Q: What does r2SCAN+rVV10 give for the reaction [C5H9O2]* + MoO2Cl2 → Cl* + [C5H9O2]MoO2Cl at a full inhibitor layer of pivalic acid (bound by tBuCOOH + NH2* → C5H9O2* + NH3; 3.4 per nm²) on amorphous Si3N4 with 4.3 NH2 and 4.3 NH per nm² (1.16 nm² cell) (remark: an unconfirmed saddle; one patch of a glass that a learned potential made; the slab has a lower form)?
A: The reacting Mo-O distance at the transition state is 2.26 Å, the reacting Cl-Si distance at the transition state is 2.54 Å, the reacting Mo-Cl distance at the transition state is 2.45 Å and the reacting O-Si distance at the transition state is 2.28 Å.

Task: estimate the r2SCAN+rVV10 result for the reaction [C2H5O]* + MoO2Cl2 → Cl* + [C2H5O]MoO2Cl at a full inhibitor layer of ethanol (bound by EtOH + OH* → C2H5O* + H2O; 5.4 per nm²), less one molecule per cell, on amorphous Al2O3 with 7.2 OH per nm² (1.11 nm² cell) (remark: one patch of a glass that a learned potential made; the slab has a lower form).
Answer: reacting Mo-O distance at the transition state 1.94 Å, reacting Cl-Al distance at the transition state 2.43 Å, reacting Mo-Cl distance at the transition state 2.61 Å and reacting O-Al distance at the transition state 2.67 Å

Task: estimate the r2SCAN+rVV10 result for the reaction [C2H3O2]* + MoO2Cl2 → Cl* + [C2H3O2]MoO2Cl* at a full inhibitor layer of acetic acid (bound by AcOH + OH* → C2H3O2* + H2O; 3.9 per nm²), less one molecule per cell, on amorphous Ta2O5 with 4.7 OH per nm² (1.27 nm² cell) (remark: one patch of a glass that a learned potential made; the slab has a lower form).
Answer: reacting Mo-O distance at the transition state 2.30 Å, reacting Cl-Ta distance at the transition state 2.58 Å, reacting Mo-Cl distance at the transition state 2.66 Å and reacting O-Ta distance at the transition state 2.71 Å

Q: What does r2SCAN+rVV10 give for the reaction [C4H7O2]* + Mo(CO)6 → [C4H7O2]Mo(CO)5* + CO at a full inhibitor layer of butanoic acid (bound by nPrCOOH + OH* → C4H7O2* + H2O; 3.4 per nm²), less one molecule per cell, on amorphous SiO2 with 4.1 OH per nm² (1.45 nm² cell) (remark: an unconfirmed saddle; one patch of a glass that a learned potential made; the slab has a lower form)?
A: The reacting Mo-O distance at the transition state is 2.69 Å and the reacting Mo-C distance at the transition state is 2.85 Å.

Task: estimate the r2SCAN+rVV10 result for the reaction MoCl5 → MoCl4* + Cl* at a full inhibitor layer of butylphosphonic acid (bound by BuPO3H2 + OH* → PC4H10O3* + H2O; 4.5 per nm²), less one molecule per cell, on hydroxylated m-ZrO2(-111) with 4.5 × 10¹⁴ bridging OH/cm² (1.33 nm² supercell) (remark: an unconfirmed saddle; the reference layer relaxed to a lower form).
Answer: reacting Mo-O distance at the transition state 2.06 Å, reacting Cl-Zr distance at the transition state 2.70 Å, reacting Mo-Cl distance at the transition state 2.53 Å and reacting O-Zr distance at the transition state 2.88 Å

Q: What does r2SCAN+rVV10 give for the reaction MoO2Cl2 → MoOCl2* + O* at a full inhibitor layer of acetic acid (bound by AcOH → C2H3O* + O* + ½ H2; 3.9 per nm²) on clean (110) surface of molybdenum (1.54 nm² supercell) (remark: its electronic state is in doubt)?
A: The reacting Mo-O distance at the transition state (shorter of two) is 2.09 Å and the reacting Mo-O distance at the transition state (longer of two) is 3.12 Å.